DFT results

- amorphous SiO2 with 4.1 OH groups/nm², C atom (in C4H11OSi; bonded to 3 H and Si; one of 2 alike) of the adsorbed product of the step O-H* + SiMe3(OEt) → O-SiMe2(OEt)* + CH4, at a coverage of 0.69/nm²: PBEsol ΔSCF on r2SCAN+rVV10 geometries (remark: not checked against measurements; one small patch, and a learned potential made the glass; the surface is metastable, as it has a lower form; the product may have lower forms) core-level C 1s binding-energy shift (relative to C bonded to 3 H and Si in gaseous SiMe3(OEt)) 0.03 eV